Calculated properties

orthorhombic ordered LiAgSnSb0.5As1.5 (space group #42) was studied in GGA-PBE, where its mean separation ⟨d⟩ between arsenic and its 6 closest neighbors equals 2.708 Å. monoclinic ordered BiAsSe1.5Te1.5 (space group #6) was studied in PBE+D3(BJ), where its mean separation ⟨d⟩ between arsenic and its 6 closest neighbors equals 2.861 Å. Within GGA-PBE, monoclinic ordered TaAs0.5P0.5 (space group #7) is found to have a mean separation ⟨d⟩ between arsenic and its 6 closest neighbors of 2.594 Å and a mean separation ⟨d⟩ between phosphorus and its 6 closest neighbors of 2.576 Å.